compound	space group	functional	onset of direct absorption at 1 per μm [eV]	computed onset above band gap [eV]	onset of direct absorption at 10 per μm [eV]	direct absorption at 589 nm [per μm]	efficiency of an ideal solar cell 0.5 μm thick by direct absorption [%]
Br3CoNa	Ama2, #40	r2SCAN+U+rVV10 shifted to the HSE06 gap	4.16	0.16	4.39	0.00	0.0
C13H19NO2	P-1, #2	r2SCAN+rVV10 shifted to the HSE06 gap	4.43	0.07	5.06	0.00	0.0